Computed values

With PBE, we obtain for NbTi3Si2Ge2 (Pm) (-1.5% biaxial strain in the (001) plane) a lattice constant a of 4.510 Å, a b lattice parameter of 3.583 Å, a unit-cell parameter c of 7.672 Å, a volumetric mass density of 5.866 g cm⁻³, a ⟨dNN⟩ of 2.595 Å and a shortest Ge–neighbor distance in the first coordination shell of 2.644 Å.

With PBE+D3(BJ), we obtain for Al4Se3S (P3m1) (+1.5% biaxial strain in the (0001) plane) a lattice constant a of 3.739 Å, a unit-cell parameter c of 15.98 Å, a volumetric mass density of 3.233 g cm⁻³, a ⟨dNN⟩ of 2.433 Å, a shortest S–neighbor distance in the first coordination shell of 2.369 Å and a maximum distance from S to its first-shell neighbors of 2.369 Å.

Calculations on orthorhombic HoCrB₃C (No. 55) with PBE yield a lattice constant a of 5.724 Å, a b lattice parameter of 11.07 Å and a unit-cell parameter c of 3.546 Å.

With PBE, we obtain for LaNi4C (P6/mmm) a lattice constant a of 5.131 Å and a unit-cell parameter c of 6.788 Å.

Calculations on monoclinic SnGeSb₄Te₈ (No. 8) (uniaxial [001] strain of +2%) with PBE yield a lattice constant a of 13.78 Å, a b lattice parameter of 6.149 Å, a unit-cell parameter c of 12.69 Å, a volumetric mass density of 5.748 g cm⁻³, a ⟨dNN⟩ of 2.873 Å and a shortest Sn–neighbor distance in the first coordination shell of 2.912 Å.

With r²SCAN, we obtain for TaVO5 (P21/m) (at 1.5 GPa) a lattice constant a of 3.896 Å, a b lattice parameter of 3.713 Å, a unit-cell parameter c of 12.38 Å, a volumetric mass density of 5.784 g cm⁻³, a ⟨dNN⟩ of 1.797 Å and a shortest V–neighbor distance in the first coordination shell of 1.600 Å.

With r²SCAN, we obtain for monoclinic RhCu₂Al₆ (No. 12) (15 GPa) a lattice constant a of 7.850 Å, a b lattice parameter of 5.661 Å, a unit-cell parameter c of 6.313 Å, a volumetric mass density of 4.962 g cm⁻³, a ⟨dNN⟩ of 2.401 Å and a shortest Rh–neighbor distance in the first coordination shell of 2.420 Å.

With PBE, we obtain for orthorhombic MgHg₂ZnO₄ (No. 47) (3 GPa) a lattice constant a of 3.311 Å, a b lattice parameter of 4.614 Å, a unit-cell parameter c of 6.602 Å, a volumetric mass density of 9.134 g cm⁻³ and a ⟨dNN⟩ of 2.307 Å.

With PBE, we obtain for cubic BaTiO₃ (No. 221) a lattice constant a of 4.029 Å, a volumetric mass density of 5.919 g cm⁻³ and a ⟨dNN⟩ of 2.182 Å. In the lab, it shows a = 4.01 Å (cubic perovskite, just above 120 C) and a density of 6 g/cm³ (cubic perovskite, approximate).

Calculations on Pd5PtGe3 (Amm2) with PBEsol yield a lattice constant a of 3.485 Å, a b lattice parameter of 11.51 Å, a unit-cell parameter c of 6.660 Å, a volumetric mass density of 11.75 g cm⁻³, a ⟨dNN⟩ of 2.515 Å and a shortest Ge–neighbor distance in the first coordination shell of 2.461 Å.

With PBE, we obtain for rhombohedral ScBiFe₂O₆ (No. 146) (3 GPa) a lattice constant a of 5.387 Å, a unit-cell parameter c of 13.91 Å, a volumetric mass density of 6.580 g cm⁻³, a ⟨dNN⟩ of 2.007 Å and an average nearest-neighbor distance at the 6-coordinate Sc site of 2.140 Å.

Calculations on trigonal WMoS₂Se₂ (No. 156) with PBE+D3(BJ) yield a lattice constant a of 3.214 Å, a unit-cell parameter c of 12.44 Å, a volumetric mass density of 7.489 g cm⁻³, a ⟨dNN⟩ of 2.448 Å, a shortest W–neighbor distance in the first coordination shell of 2.413 Å and a maximum distance from W to its first-shell neighbors of 2.531 Å.